formula  symmetry  method  result
yttrium oxycarbonate (Y₂O₂(CO₃))  Ama2, No. 40  r2SCAN + SOC  valence-band spin splitting Δv 1 meV; SOC-induced conduction-band spin splitting 0.00 meV
AgTeF₅  C2/c, No. 15  r2SCAN + SOC  valence-band spin splitting Δv 0.00 meV; k-linear spin-splitting coefficient of the valence band 0.00 eV Å; SOC-induced conduction-band spin splitting 0.00 meV; spin-splitting coefficient αCB 0.00 eV Å